Simulation summary

crystal	space group	method	result	experiment
PbSeO3	P21/m	r²SCAN+rVV10	calculated density 7.14 g/cm³; decomposition energy ΔE_d (compound minus competing phases) -63 meV per atom; crystal binding energy relative to isolated atoms 4.03 eV per atom	density = 7.12 g/cm³ (molybdomenite, monoclinic, X-ray density)
IrCd2Zn3	R-3m	r2SCAN meta-GGA	calculated density 10.59 g/cm³; crystal binding energy relative to isolated atoms 2.45 eV per atom; density of states at the Fermi level 0.358 per eV per atom	-
Al3NbO6	R3m	r2SCAN meta-GGA	calculated density 4.66 g/cm³; decomposition energy ΔE_d (compound minus competing phases) 63 meV per atom; crystal binding energy relative to isolated atoms 6.49 eV per atom	-
Cs2Li5P2	P-3m1	r2SCAN meta-GGA	calculated density 2.58 g/cm³; decomposition energy ΔE_d (compound minus competing phases) 102 meV per atom; crystal binding energy relative to isolated atoms 2.32 eV per atom; density of states at the Fermi level 0.19 per eV per atom	-
tetragonal LiNH2	-	r2SCAN meta-GGA	calculated density 1.22 g/cm³; decomposition energy ΔE_d (compound minus competing phases) -83 meV per atom; crystal binding energy relative to isolated atoms 3.32 eV per atom	density = 1.178 g/cm³ (tetragonal)
LiAlSi3	P3m1	r2SCAN meta-GGA	calculated density 2.13 g/cm³; crystal binding energy relative to isolated atoms 3.75 eV per atom; density of states at the Fermi level 0.242 per eV per atom	-
Nb4NiP	P4/mcc	r²SCAN+rVV10	calculated density 8.24 g/cm³; decomposition energy ΔE_d (compound minus competing phases) 59 meV per atom; crystal binding energy relative to isolated atoms 6.43 eV per atom; density of states at the Fermi level 0.72 per eV per atom	-
MgHfH4	R-3m	DFT (PBEsol)	calculated density 6.71 g/cm³; density of states at the Fermi level 0.12 per eV per atom	-
alpha-TiNBr	Pmmn	DFT-LDA	calculated density 4.54 g/cm³	-
ZnB2S4	I-4	r2SCAN meta-GGA	calculated density 3.25 g/cm³; decomposition energy ΔE_d (compound minus competing phases) 34 meV per atom; crystal binding energy relative to isolated atoms 4.27 eV per atom	-
Mg2TiRu2	I4/mmm	DFT (PBEsol)	calculated density 6.27 g/cm³; density of states at the Fermi level 1.05 per eV per atom	-
AgSbSe2	C2/c	r2SCAN meta-GGA	calculated density 6.02 g/cm³; decomposition energy ΔE_d (compound minus competing phases) -9 meV per atom; crystal binding energy relative to isolated atoms 2.86 eV per atom	AgSbSe2 (halite, Fm-3m): density = 6.6 g/cm³
Ce3O2N2Te	P-4m2	r2SCAN meta-GGA	calculated density 7.07 g/cm³; decomposition energy ΔE_d (compound minus competing phases) 50 meV per atom; crystal binding energy relative to isolated atoms 6.16 eV per atom	-
Y3SnN	Pm-3m	r2SCAN meta-GGA	calculated density 6.03 g/cm³; decomposition energy ΔE_d (compound minus competing phases) 44 meV per atom; crystal binding energy relative to isolated atoms 5.28 eV per atom; density of states at the Fermi level 0.54 per eV per atom	-
NbSbO4	P-1	r2SCAN meta-GGA	calculated density 5.38 g/cm³; crystal binding energy relative to isolated atoms 5.63 eV per atom	NbSbO4 (stibiocolumbite, Pna21): density = 5.68 g/cm³ (calculated from unit cell, X-ray)
Li2MgPt4Zn	P-6m2	r2SCAN meta-GGA	calculated density 12.62 g/cm³; decomposition energy ΔE_d (compound minus competing phases) 175 meV per atom; crystal binding energy relative to isolated atoms 4.17 eV per atom; density of states at the Fermi level 0.45 per eV per atom	-